Computed values

Compound, Space group, Method, Result
TiNi2Pt8, C2/m, r2SCAN, density of states at the Fermi level with spin-orbit coupling 0.91 per eV per atom; SOC-corrected cohesive energy 5.36 eV atom⁻¹
Mg2IrB6, "Pbam, orthorhombic", r2SCAN, density of states at the Fermi level with spin-orbit coupling 0.04 per eV per atom; SOC-corrected cohesive energy 5.53 eV atom⁻¹
NiI3, R-3, r2SCAN+U+rVV10, density of states at the Fermi level with spin-orbit coupling 0.76 per eV per atom
YTe, P4/nmm, r2SCAN+rVV10, density of states at the Fermi level with spin-orbit coupling 0.48 per eV per atom
SrPtCu, "Imma, orthorhombic", r2SCAN, density of states at the Fermi level with spin-orbit coupling 0.23 per eV per atom
Ba2AuIn7, "P4mm, tetragonal", r2SCAN, density of states at the Fermi level with spin-orbit coupling 0.35 per eV per atom
BaCaAg2Au2, "P-3m1, trigonal", r2SCAN, density of states at the Fermi level with spin-orbit coupling 0.31 per eV per atom
CuIr5S8, "F-43m, cubic", r2SCAN, density of states at the Fermi level with spin-orbit coupling 0.44 per eV per atom; SOC-corrected cohesive energy 4.65 eV atom⁻¹